DFT results

Within PET-OMat-S (machine-learned potential), Ag2NiGeO4 (space group Pmm2) (-1% biaxial strain in the (001) plane) (remark: doubtful: it relaxed to a cell whose proportions differ from the given one's by over 8%) is found to have a strain energy Es of 1.677 meV per atom and an avg. in-plane stress (+ = tension) of -2.263 GPa.
Ti4CrN5 (space group Immm) was studied in SevenNet-0 (machine-learned potential) (remark: without LO-TO splitting), where its maximum zone-center phonon frequency (no LO-TO splitting) equals 513 cm-1.
Within DFT-LDA, AlGa2N3 (space group #156) (+3% uniaxial strain along [11-20]) is found to have a hole conductivity effective mass (directional harmonic mean) of 0.485 m₀, a strain energy Es of 8.617 meV per atom and a uniaxial stress (tension positive) of 8.477 GPa.
Cd5ZnP2BiAs (space group Amm2) was studied in MACE-MPA-0 (machine-learned potential), where its V/N equals 27.2 Å3/atom.